First-principles data

According to rev-vdW-DF2, an antiparallel bilayer of CdI2-type ZnBr2 on GaSe midway between AbbA BaC and AbbA CbA stacking (sites lettered from the bottom, anions in capitals, strained to a common lattice) (remark: not checked against measurements; sensitive to the choice of valence shells) has a ΔE vs. AbbA BaC stacking of 11.40 meV per unit cell and a van der Waals gap (distance between facing atomic planes) of 3.356 Å.